{"compound": "clean β-Si₃N₄(0001) surface", "system": "C atom (in C3H7O; bonded to 3 H and C; C-C 1.51 Å) of reacted iPrOH (split into C3H7O (on Si) and H (on N)), adsorbed at an areal density of 0.67/nm²", "method": "PBEsol ΔSCF on r2SCAN+rVV10 geometries", "remark": "its lab check passed, but had no case like this; the surface is metastable, as it has a lower form; other products may be lower", "C 1s binding energy (referenced to the vacuum level of the adsorbate-free surface, calibrated to one measured line) [eV]": 289.49}